Simulation summary

* Sr₂PdP₂ (strontium palladium phosphide) [C2/m]: DFT (r2SCAN) reflectivity (450 nm) 30 %, reflectivity (550 nm) 32 %, reflectivity (633 nm) 33 %, reflectivity (650 nm) 33 %
* Sr8Rh3Ag2 [Cmmm]: DFT (r2SCAN) reflectivity (450 nm) 58 %, reflectivity (550 nm) 56 %, reflectivity (633 nm) 59 %, reflectivity (650 nm) 59 %
* SrMg2In2 [P4/nmm]: DFT (r2SCAN) reflectivity (450 nm) 58 %, reflectivity (550 nm) 52 %, reflectivity (633 nm) 59 %, reflectivity (650 nm) 59 %
* Ca₂Rh₃IrP₄ (calcium rhodium iridium phosphide) [P4̄m2]: DFT (r2SCAN) reflectivity (450 nm) 41 %, reflectivity (550 nm) 49 %, reflectivity (633 nm) 53 %, reflectivity (650 nm) 53 %